Crystal & Case & Theory & Remark & Result \\
\hline
Si(100)-(2×1), with one H on each dimer atom & reaction Si-H* + SiH2(NEt2)2 → Si-SiH2(NEt2)* + HNEt2 (ligand exchange on a hydrogen-ended surface), 1.18 nm² cell & RPBE//r²SCAN+rVV10 & not checked against measurements & E$_{ads}$ before reaction (negative = bound) 0.50 eV; E$_{rxn}$ (separated products vs. separated reactants) 0.31 eV; reaction energy ΔE, separated reactants → separated products, at the most favorable site found 0.29 eV \\
the gas-phase dissociative electron attachment e⁻ + SiCl2(OH)2 → SiCl(OH)2 + Cl⁻ & - & B2GP-PLYP-D3(BJ)//ωB97X-D3(BJ) & not checked against measurements & thermochemical threshold E$_{th}$(0 K) 1.34 eV \\
Ru (0001), bare & reaction Ru(dmbd)(CO)3 → C9H9O3Ru* + H* (by C-H scission; Ru(dmbd)(CO)3 = tricarbonyl(2,3-dimethylbutadiene)ruthenium) at a full inhibitor layer of acetylacetone (enol) (bound by Hacac → C5H7O2* + ½ H2; 2.5 per nm²), lateral cell area 1.57 nm², under 10 Pa of gas & transition-state theory on r²SCAN+rVV10 & not checked against measurements; a product has no bond to the surface, and might desorb; an unconfirmed saddle; its electronic state is in doubt; with estimated vibrations & log10 of the backward rate constant (s⁻¹) at 250 °C 7.0 \\
Si$_3$Ge:Al (P-4m2, [Al] = 2.5×10²⁰ cm⁻³, 0.694% of Si sites) & ordered alloy, periodic array of neutral dopants, site beside 2 Si and 2 Ge, at the undoped r2SCAN lattice, site symmetry mm2, no spin-orbit coupling & TASK on r²SCAN geometries & the same calculation in HSE06 missed its lab check; another form is close in energy, and other methods may prefer it & theoretical Δ(E$_C$ − E$_V$) of the pristine host with the same density p of jellium-compensated holes 0.006 eV; Drude effective mass of the pure host with as many valence-band holes on a homogeneous negative background 0.287 m₀; unscreened plasma frequency ħω_p (undoped host, same hole density, compensating jellium) 1.10 eV \\
a-InGaZnO (In:Ga:Zn = 3:1:2) & Zn atom (bonded to 4 O at 1.93 to 2.06 Å), melt-quench model no. 3, without defects & r²SCAN & such values missed their lab check; a learned potential made the glass & ⁶⁷Zn quadrupolar coupling constant C_Q 28.8 MHz; asymmetry η$_Q$ of the quadrupole coupling tensor 0.42 \\
a-InGaZnO (In:Ga:Zn = 3:2:1) & O atom (bonded to 1 In and 2 Ga at 1.89 to 2.12 Å), melt-quench model no. 2, without defects & r²SCAN & such values missed their lab check; a learned potential made the glass & ¹⁷O quadrupolar coupling constant C_Q 3.49 MHz; asymmetry η$_Q$ of the quadrupole coupling tensor 0.62 \\
amorphous phase of InGaZnO$_4$ (270 K/ps quench) & O atom (bonded to 1 In and 2 Ga; to 1 In, 2 Ga and 1 Zn without the defect; 3.03 Å from the defect) at an O vacancy (charge 0; the missing O was bonded to 2 In and 1 Ga; nearest metals Ga at 1.6 Å, In at 1.7 Å, In at 2.5 Å, In at 3.5 Å and In at 3.5 Å) & HSE06 on r²SCAN geometries & such values missed their lab check; a learned potential made the glass & ¹⁷O quadrupolar coupling constant C_Q 3.12 MHz \\
gas-phase ion-pair formation e⁻ + Me2CO → CH3C(O)CH2⁺ (rearranged) + H⁻ + e⁻ & parent molecule: acetone & r²SCAN-D4//ωB97X-D3(BJ) & not checked against measurements & thermochemical threshold E$_{th}$(0 K) 10.15 eV \\
bare Mo(110) & Mo(CO)6 adsorbed on a full inhibitor layer of butanal (bound by butanal → C4H7O* + ½ H2; 5.9 per nm²), 1.54 nm² cell & r²SCAN+rVV10 & not checked against measurements & energy change on adsorption of the intact molecule (negative if bound) -0.51 eV \\
hydroxylated rutile SnO2(110), with 4.7 terminal OH and 4.7 bridging OH per nm² & reaction OH* + BuSH → SBu* + H2O (BuSH = butanethiol), lateral cell area 1.29 nm², under 10 Pa of gas & transition-state theory on HSE06-D3(BJ)//r²SCAN+rVV10 & r2SCAN+rVV10 missed its lab check on sticking probabilities; sensitive to the slab's thickness & Arrhenius E$_a$ of the reaction from the adsorbed state at 250 °C 1.27 eV; lg(k/s⁻¹) for the reaction starting from the adsorbed state, 250 °C -0.9; log10 of the backward rate constant (s⁻¹) at 250 °C -2.3; base-10 logarithm of the reactive sticking coefficient, 250 °C -12.2 \\
a single Cu adatom at a close-packed step of Ta(110) & - & transition-state theory on r²SCAN+rVV10 with PBEsol's prefactor & this method missed its lab check on barriers; the program warned about an electronic state; the slab's magnetism may be an artefact & adatom jump rate per path on the terrace at 25 °C 3e+06 s⁻¹; adatom jump rate per path on the terrace at 100 °C 4.1e+07 s⁻¹; adatom jump rate per path on the terrace at 250 °C 8e+08 s⁻¹; adatom jump rate per path on the terrace at 400 °C 4.2e+09 s⁻¹ \\
bare TiN(100) slab & tetrakis(dimethylamido)hafnium adsorbed on a full inhibitor layer of acetylacetone (enol) (bound by Hacac → C5H7O2* + ½ H2; 3.4 per nm²), cell footprint 1.78 nm² & r²SCAN+rVV10 & not checked against measurements; its electronic state is in doubt & energy change on adsorption of the intact molecule (negative if bound) -0.71 eV \\